DFT results

Sn9Y2Mg (#123), Ti atom occupying an Y lattice site, 1-in-4 replacement; r2SCAN; substitution energy: 2.31 eV